Simulation summary

Na6CaBr8 in Fm-3m / r2SCAN+rVV10 / Br 4p PDOS per atom integrated over occupied states 5.7 / occupied Br 4p band center relative to the valence band maximum -0.91 eV
ReB2-type osmium diboride / DFT-r2SCAN / Os 5d PDOS per atom integrated over occupied states 6.6 / occupied Os 5d band center relative to the Fermi level -5.18 eV / B 2p PDOS per atom integrated over occupied states 2.5 / occupied B 2p band center relative to the Fermi level -6.62 eV
Ti<sub>4</sub>GaSnN<sub>2</sub> in P-6m2 / DFT-r2SCAN / Ti 3d PDOS per atom integrated over occupied states 2.8 / occupied Ti 3d band center relative to the Fermi level -2.67 eV / Ga 4s PDOS per atom integrated over occupied states 1.2 / occupied Ga 4s band center relative to the Fermi level -6.34 eV / Ga 4p PDOS per atom integrated over occupied states 2.3 / occupied Ga 4p band center relative to the Fermi level -2.91 eV
Ba<sub>2</sub>Pt<sub>3</sub>InGa<sub>4</sub> in P-4m2 / DFT-r2SCAN / Ba 5p PDOS per atom integrated over occupied states 5.9 / occupied Ba 5p band center relative to the Fermi level -13.30 eV / Pt 5d PDOS per atom integrated over occupied states 9.1 / occupied Pt 5d band center relative to the Fermi level -3.19 eV / In 5s PDOS per atom integrated over occupied states 1.1 / occupied In 5s band center relative to the Fermi level -6.02 eV
Ta<sub>4</sub>AlC<sub>3</sub> MAX phase / DFT-r2SCAN / Ta 5d PDOS per atom integrated over occupied states 3.8 / occupied Ta 5d band center relative to the Fermi level -4.17 eV / Al 3p PDOS per atom integrated over occupied states 2.2 / occupied Al 3p band center relative to the Fermi level -3.57 eV / C 2p PDOS per atom integrated over occupied states 3.3 / occupied C 2p band center relative to the Fermi level -4.94 eV
Y<sub>5</sub>Ir<sub>4</sub>Sn in P4/mmm / DFT-r2SCAN / Y 4d PDOS per atom integrated over occupied states 2.1 / occupied Y 4d band center relative to the Fermi level -2.84 eV / Ir 5d PDOS per atom integrated over occupied states 8.1 / occupied Ir 5d band center relative to the Fermi level -2.66 eV / Sn 5s PDOS per atom integrated over occupied states 1.4 / occupied Sn 5s band center relative to the Fermi level -7.37 eV
Sc3FeAl3Ge2 in P-62m / DFT-r2SCAN / Sc 3d PDOS per atom integrated over occupied states 1.9 / occupied Sc 3d band center relative to the Fermi level -2.10 eV / Fe 3d PDOS per atom integrated over occupied states 7.0 / occupied Fe 3d band center relative to the Fermi level -1.67 eV / Al 3p PDOS per atom integrated over occupied states 2.3 / occupied Al 3p band center relative to the Fermi level -3.56 eV
Rb2NiIO6 in C2/m / DFT-r2SCAN / Rb 4p PDOS per atom integrated over occupied states 6.0 / occupied Rb 4p band center relative to the valence band maximum -9.13 eV / Ni 3d PDOS per atom integrated over occupied states 8.1 / occupied Ni 3d band center relative to the valence band maximum -2.37 eV / I 5p PDOS per atom integrated over occupied states 1.4 / occupied I 5p band center relative to the valence band maximum -6.36 eV